Simulation summary

Zn2TiO4 in P4322 by r2SCAN+rVV10 → shear modulus 65 GPa, Young's modulus 174 GPa
orthorhombic vanadium sesquioxide in Ibca by r2SCAN+U → shear modulus 87 GPa, Young's modulus 230 GPa [measured: V2O3 (α-Al2O3 type (trigonal), R-3c): shear modulus = 80.18 GPa (single crystal, 273 K, Hill average, ultrasonic pulse)]
tetragonal BeFe2Ti3 in P4/mmm by r2SCAN → shear modulus 109 GPa, Young's modulus 271 GPa
orthorhombic InNi2Tm2 in Cmmm by r2SCAN → shear modulus 42 GPa, Young's modulus 109 GPa
Sr2Ni2Cu15 in R-3m by r2SCAN → shear modulus 48 GPa, Young's modulus 126 GPa
monoclinic Sn8CrPb23Te32 in Cm by r2SCAN+rVV10 → shear modulus 24 GPa, Young's modulus 59 GPa
HgGaSbTe in R3m by r2SCAN+rVV10 → shear modulus 22 GPa, Young's modulus 58 GPa
Ni5GeAs in P4/mmm by r2SCAN → shear modulus 65 GPa, Young's modulus 175 GPa